Simulation summary

Within DFT-PBEsol, CrZrVHfN₄ [Pmm2] (remark: doubtful: the cell and its end members may not have kept one structure) is found to have an E_mix (ref. Hf₂ZrCrN₄ and V₂ZrCrN₄, both Pmmm) of -6.874 meV atom⁻¹.